Compound & Space group & Case & Theory & Computed band gap E$_{g}$ [eV] & experiment \\
\hline
θ-CuGa$_{2}$ & - & +1.5% axial strain along [110] at fixed cross-section & DFT-PBE & 0.00 & - \\
Mo2TiN3 & P2/m & on the lattice of Zr2TiN3 & rSCAN & 0.00 & - \\
Cu3 Ni1 Ru1 & I4mm & - & DFT-PBEsol & 0.00 & - \\
1T-TaSe2 & P-3m1 & -2.25% biaxial strain in the (0001) plane, other dimensions held & DFT (LDA) & 0.00 & unstrained TaSe2 (phase not stated): band gap = 0 eV (a metal, no gap) \\